First-principles data

* Al(CH₃)ClI adspecies on the Al termination of Al₃Ti(110): rev-vdW-DF2 (remark: some starts fell apart, so it may be short-lived) shortest interfacial Al–Ti bond, adsorbate Al to surface Ti 2.78 Å, shortest bond between an Al atom of the adsorbate and an Al atom of the surface 2.96 Å, shortest interfacial Cl–Al bond, adsorbate Cl to surface Al 2.34 Å, shortest interfacial I–Al bond, adsorbate I to surface Al 2.71 Å, adsorbate Al–C bond length 1.98 Å, adsorbate C–H bond length 1.10 Å
* AlBrI/γ-TiAl(110) (Al-terminated): rev-vdW-DF2 shortest interfacial Al–Ti bond, adsorbate Al to surface Ti 2.57 Å, shortest bond between an Al atom of the adsorbate and an Al atom of the surface 2.83 Å, shortest interfacial Br–Al bond, adsorbate Br to surface Al 2.73 Å, shortest interfacial I–Al bond, adsorbate I to surface Al 3.00 Å, adsorbate Al–Br bond length 2.44 Å, adsorbate Al–I bond length 2.64 Å